Computed values

compound; system; functional; remark; Ni 2p3/2 core-level shift with respect to the substrate line [eV]; Ni 2p3/2 core-level shift excluding final-state screening, relative to the same line of the substrate [eV]; Ni 2p3/2 final-state shift vs. the substrate line [eV]
bare NiSi(010), in the setting Pnma, whose b is the shortest axis; "surface Ni atom (bonded to 5 Si, and to Cl and Ti of the adsorbate; 0.3 Å above the adsorbate-free surface's top heavy atom) beside reacted TiCl4 (split into Cl3Ti (on Ni and Si) and Cl (on Si)), coverage 0.89 per nm²"; r²SCAN ΔSCF on r²SCAN+rVV10 geometries; "its lab check passed, but had no case like this; the thin slab distorts; the surface is metastable, as it has a lower form; other products may be lower"; -0.97; -0.79; -0.18